formula; case; method; remark; ¹⁷O quadrupolar coupling constant C_Q [MHz]
amorphous phase of InGaZnO₄ (3 K/ps quench); O atom (bonded to 3 In and 1 Ga at 1.83 to 2.34 Å), defect-free, melt-quenched sample 3; HSE06 on r2SCAN geometries; "such values missed their lab check; a learned potential made the glass"; -2.80